Simulation summary

Compound	Space group	System	Theory	Remark	Result
the reaction Ni(CH2CHCH2)(Cp)* → Ni(CH2CHCH)(Cp)* + H* on Si-terminated NiSi2(111) precovered with 7.8 Cl per nm²	-	1.15 nm² cell	optB88-vdW//rev-vdW-DF2	the same calculation in rev-vdW-DF2 missed its lab check on clean surfaces' barriers; the surface itself rearranges; the layer rearranges into a higher form than its reference, and a lower one may exist; it binds differently on the clean surface	difference in gas-referenced transition-state energy between the covered and clean surfaces (covered − clean) 1.94 eV
single Al adatom on monolayer h-BN under 1.5% of biaxial tension	-	-	DFT-PBEsol	the same calculation in r2SCAN+rVV10 missed its lab check on barriers	surface migration energy by the hopping mechanism, easiest direction 0.068 eV
decomposition of adsorbed Al(CH3CH(CH2)CH3)F2 to surface-bound Al(CH3CH(CH2)CH3)F and one F adatom on the Al-terminated (100) surface of NiAl	-	-	RPBE//rev-vdW-DF2	this method puts whole depositions too far uphill	reaction energy for separately adsorbed reactants and products -0.04 eV
rutile tin dioxide	P42/mnm, #136	Al-Al pair (Al_Sn–Al_Sn), charge -1, spin 1/2, about Cs symmetry, nucleus: Sn with 6 O at 2.06 to 2.09 Å, 4.67 Å from the atom with the most spin	DFT-HSE06	the isotropic part lacks core polarization	isotropic ¹¹⁹Sn hyperfine coupling constant A_iso 18.1 MHz; anisotropic ¹¹⁹Sn hyperfine coupling constant b (A∥ = a + 2b) 0.50 MHz